Calculated properties

* Bi₂Fr₂Ga₂O (C2/m, #12): r²SCAN V/N 34 Å3/atom